| formula | case | method | remark | weakening of adsorption relative to the clean surface (positive if weaker) [eV] |
|---|---|---|---|---|
| Ru(dmpd)2 adsorbed on Ru(0001) precovered with 7.5 O per nm² | 1.59 nm² cell, dmpd: 2,4-dimethylpentadienyl | rev-vdW-DF2 | this method missed its lab check on clean surfaces | 0.34 |
| adsorbed CH2OH on Ir(211) (cyclopentadienyl precoverage 1.6 nm⁻²) | lateral cell area: 1.82 nm² | r2SCAN+rVV10//rev-vdW-DF2 | the same calculation in rev-vdW-DF2 missed its lab check on clean surfaces; an adsorbed state may be short-lived; the clean surface's cell may differ in width | 0.18 |
| CH3CHOH on CO-precovered Mo(110) (10.7 CO/nm²) | lateral cell area: 1.12 nm² | RPBE//rev-vdW-DF2 | the same calculation in rev-vdW-DF2 missed its lab check on clean surfaces; includes a transfer of charge that depends on the cell, and is probably overstated; it binds differently on the clean surface | 0.58 |
| BH2 adsorbed on Rh(111) precovered with 2.5 Me-amd per nm² | 1.57 nm² cell, Me-amd: N,N'-dimethylacetamidinate | r2SCAN+rVV10//rev-vdW-DF2 | the same calculation in rev-vdW-DF2 missed its lab check on clean surfaces; the slab's lower magnetic state isn't used; the clean surface's cell may differ in width | 0.02 |